First-principles data

Ni2RhSe6 (space group C2/m, No. 12) was studied in r²SCAN+rVV10, where its G-modulus equals 30.0 GPa, its modulus of elasticity equals 77.6 GPa, its Poisson's ratio σ equals 0.29, its density ρ equals 6.91 g/cm3, its bulk modulus of elasticity equals 53.6 GPa and its universal anisotropy index A^U equals 2.6.

Within r2SCAN, Ba2SrIn2O6 (space group I4/mmm, No. 139) is found to have a G-modulus of 46.8 GPa, a modulus of elasticity of 122 GPa, a Poisson's ratio σ of 0.30, a density ρ of 6.26 g/cm3, a bulk modulus of elasticity of 103 GPa and a universal anisotropy index A^U of 0.68.